First-principles data

Calculations on the Sb vacancy in Y$_3$Cu$_3$Sb$_4$ (space group I-43d) (in the growth regime where the defect forms most readily) with r2SCAN with HSE06 band edges yield a formation energy with the Fermi level at midgap of 2.62 eV.

Calculations on the (111) surface of CaPd3P (space group Aea2) (ending in P over P and Ca2Pd3) with r2SCAN meta-GGA yield a WF of 4.6 eV.